- orthorhombic Ge$_2$ON$_2$ (100) deposited on SiO$_2$ (101) [P4$_1$2$_1$2], coincidence cell 2: r2SCAN+rVV10 with HSE06 band edges band offset VBM(film) − VBM(substrate) 0.718 eV, band offset CBM(film) − CBM(substrate) -2.38 eV
- P42/nmc ZrO2(001) on Fd-3m Ca2Ta2O7(110), fit 3: r2SCAN+rVV10 with HSE06 band edges band offset VBM(film) − VBM(substrate) -1.40 eV, band offset CBM(film) − CBM(substrate) 0.583 eV
- cubic CdTe (100) deposited on TiO$_2$ (100) [P4$_2$/mnm], coincidence cell 2: r2SCAN+rVV10 with HSE06 band edges band offset VBM(film) − VBM(substrate) 2.98 eV, band offset CBM(film) − CBM(substrate) 0.893 eV; vs experiment: the interface of TiO2 with CdTe: conduction band offset 0.7 eV (CdTe's edge is the higher, from measured band energies plus literature band gaps, XPS and UPS)
- tetragonal AlInP$_2$ (100) [zincblende (110)] deposited on hexagonal MoSe$_2$ (0001), coincidence cell 2: r2SCAN+rVV10 with HSE06 band edges band offset VBM(film) − VBM(substrate) -0.341 eV, band offset CBM(film) − CBM(substrate) 0.445 eV
- Fd-3m Si(111) on P-3m1 SrMg2As2(0001): r2SCAN+rVV10 with HSE06 band edges band offset VBM(film) − VBM(substrate) 0.288 eV, band offset CBM(film) − CBM(substrate) -0.455 eV
- Pnna GeAsSe(001) on I-42m Zr3GeO8(001): r2SCAN+rVV10 with HSE06 band edges band offset VBM(film) − VBM(substrate) 1.97 eV, band offset CBM(film) − CBM(substrate) -1.47 eV
- R-3m NaN3(01-12) on P63/mmc WSe2(0001): r2SCAN+rVV10 with HSE06 band edges band offset VBM(film) − VBM(substrate) -1.09 eV, band offset CBM(film) − CBM(substrate) 2.73 eV
- P63mc CdBr2(0001) [4H polytype] on P-3c1 Mg4Ta2O9(0001): r2SCAN+rVV10 with HSE06 band edges band offset VBM(film) − VBM(substrate) -1.13 eV, band offset CBM(film) − CBM(substrate) -3.13 eV
- orthorhombic Sr$_2$SnS$_4$ (010) deposited on cubic PbS (110), coincidence cell 2: r2SCAN+rVV10 with HSE06 band edges band offset VBM(film) − VBM(substrate) -1.07 eV, band offset CBM(film) − CBM(substrate) 2.07 eV
- P41212 TeO2(100) on R-3m RbYS2(11-20): r2SCAN+rVV10 with HSE06 band edges band offset VBM(film) − VBM(substrate) -0.795 eV, band offset CBM(film) − CBM(substrate) 0.109 eV
- tetragonal ScVO$_4$ (101) deposited on GaSe (0001) [P6$_3$/mmc]: r2SCAN+rVV10 with HSE06 band edges band offset VBM(film) − VBM(substrate) -2.11 eV, band offset CBM(film) − CBM(substrate) 0.236 eV
- orthorhombic SrH$_2$ (011) deposited on wurtz-stannite Cu$_2$CdSiSe$_4$ (010): r2SCAN+rVV10 with HSE06 band edges band offset VBM(film) − VBM(substrate) -0.605 eV, band offset CBM(film) − CBM(substrate) 2.03 eV
- Cmc21 HfGeTe4(010) on F-43m AlAs(110): r2SCAN+rVV10 with HSE06 band edges band offset VBM(film) − VBM(substrate) 0.408 eV, band offset CBM(film) − CBM(substrate) -0.920 eV
- R-3m GeSb2Te4(0001) on P21/m ZrS3(001): r2SCAN+rVV10 with HSE06 band edges band offset VBM(film) − VBM(substrate) 1.82 eV, band offset CBM(film) − CBM(substrate) 0.0813 eV
- Pm-3m ScF3(110) on P-3m1 SrZn2As2(0001): r2SCAN+rVV10 with HSE06 band edges band offset VBM(film) − VBM(substrate) -5.87 eV, band offset CBM(film) − CBM(substrate) 1.84 eV
- half-Heusler ThNiSn (110) deposited on tetragonal ZnF$_2$ (100): r2SCAN+rVV10 with HSE06 band edges band offset VBM(film) − VBM(substrate) 4.96 eV, band offset CBM(film) − CBM(substrate) -0.962 eV
- orthorhombic KCuO$_2$ (110) deposited on cubic InP (110): r2SCAN+rVV10 with HSE06 band edges band offset VBM(film) − VBM(substrate) -2.03 eV, band offset CBM(film) − CBM(substrate) -0.474 eV
- P63/mmc BN(0001) on Fm-3m BaTe(100): r2SCAN+rVV10 with HSE06 band edges band offset VBM(film) − VBM(substrate) -2.52 eV, band offset CBM(film) − CBM(substrate) 0.950 eV
- F-43m CdS(110) on C2/m SrBi2O4(100): r2SCAN+rVV10 with HSE06 band edges band offset VBM(film) − VBM(substrate) 0.493 eV, band offset CBM(film) − CBM(substrate) -0.930 eV
- I-42m Cu2CdSnTe4(001) on P42/mnm TiO2(110): r2SCAN+rVV10 with HSE06 band edges band offset VBM(film) − VBM(substrate) 2.71 eV, band offset CBM(film) − CBM(substrate) -0.156 eV
- hexagonal WSe$_2$ (0001) deposited on cubic PbS (100): r2SCAN+rVV10 with HSE06 band edges band offset VBM(film) − VBM(substrate) -0.723 eV, band offset CBM(film) − CBM(substrate) 0.249 eV
- rhombohedral BaSnF6(01-12)/orthorhombic P2O5(100) junction: r2SCAN+rVV10 with HSE06 band edges band offset VBM(film) − VBM(substrate) -0.233 eV, band offset CBM(film) − CBM(substrate) -0.0887 eV
- cubic BaSnO$_3$ (110) deposited on tetragonal SnO$_2$ (100): r2SCAN+rVV10 with HSE06 band edges band offset VBM(film) − VBM(substrate) 0.162 eV, band offset CBM(film) − CBM(substrate) -0.106 eV
- R-3m RbTmS2(0001) on I-42d CuGaSe2(101): r2SCAN+rVV10 with HSE06 band edges (remark: 4f levels left out) band offset VBM(film) − VBM(substrate) 1.06 eV, band offset CBM(film) − CBM(substrate) 2.88 eV
- cubic CsBr (110) deposited on cubic MgSe (100), coincidence cell 2: r2SCAN+rVV10 with HSE06 band edges band offset VBM(film) − VBM(substrate) -1.58 eV, band offset CBM(film) − CBM(substrate) 1.45 eV
- cubic SrF$_2$ (111) deposited on tetragonal HfO$_2$ (101): r2SCAN+rVV10 with HSE06 band edges band offset VBM(film) − VBM(substrate) -2.36 eV, band offset CBM(film) − CBM(substrate) 0.405 eV
- orthorhombic SrCaGe (101) deposited on wurtz-stannite Cu$_2$ZnSiS$_4$ (110): r2SCAN+rVV10 with HSE06 band edges band offset VBM(film) − VBM(substrate) 1.61 eV, band offset CBM(film) − CBM(substrate) -0.238 eV
- rhombohedral InF$_3$ (10$\bar{1}$4) deposited on cubic Dy$_2$O$_3$ (110): r2SCAN+rVV10 with HSE06 band edges (remark: 4f levels left out) band offset VBM(film) − VBM(substrate) -2.89 eV, band offset CBM(film) − CBM(substrate) -1.95 eV
- F-43m SiC(110) on R-3m B6As(10-11): r2SCAN+rVV10 with HSE06 band edges band offset VBM(film) − VBM(substrate) 0.0877 eV, band offset CBM(film) − CBM(substrate) -1.08 eV
- olivine-type BeAl$_2$O$_4$ (010) deposited on SiC (110) [F$\bar{4}$3m]: r2SCAN+rVV10 with HSE06 band edges band offset VBM(film) − VBM(substrate) -3.39 eV, band offset CBM(film) − CBM(substrate) 2.79 eV
- P-3m1 BaMg2Bi2(0001) on R-3 MgTiO3(0001): r2SCAN+rVV10 with HSE06 band edges band offset VBM(film) − VBM(substrate) 5.15 eV, band offset CBM(film) − CBM(substrate) 0.453 eV
- tetragonal SrO$_2$ (001) deposited on tetragonal SnO$_2$ (100), coincidence cell 2: r2SCAN+rVV10 with HSE06 band edges band offset VBM(film) − VBM(substrate) 2.72 eV, band offset CBM(film) − CBM(substrate) 4.57 eV